DFT results

Compound; Symmetry; System; Theory; Remark; Surface formation energy [J m-2]
Ba₂AlSbS₂; Pnma, no. 62; (100) slab; DFT-r2SCAN; -; 0.53
Ca₂InThTe₄; I4/mmm, no. 139; (105) slab; r2SCAN+rVV10; perhaps lowered by a distortion; 0.58
Gd₈AgGa₇O₂₄; P2₁/m, no. 11; (10-2) slab; DFT-r2SCAN; -; 1.24
Rb₆Li₂Cu₄Te₃S₃; Amm2, no. 38; (104) slab; DFT-r2SCAN; perhaps lowered by a distortion; 0.24
TaCoSi; Pnma, no. 62; (013) slab, no spin; DFT-PBEsol; -; 3.04
Y₂PdSn₆; Cmmm, no. 65; (041) slab; DFT-r2SCAN; -; 0.84
Cs₂InGaF₆; R-3m, no. 166; (01-12) slab; r2SCAN+rVV10; -; 0.22
Sc₂Zr₂Al₄C₇; P-3m1, no. 164; (0001) slab; DFT-r2SCAN; -; 1.17
La2Pd2O7; Fd-3m; (111) surface; DFT-r2SCAN; may be polar; 1.18
silicon diiodide; Pnma, no. 62; (100) slab; r2SCAN+rVV10; -; 0.14
CaZn₄Se₅; P2₁3, no. 198; (201) slab; r2SCAN+rVV10; -; 0.59
boron nitride; R3m, no. 160; (10-11) slab; DFT-r2SCAN; may be polar; 3.37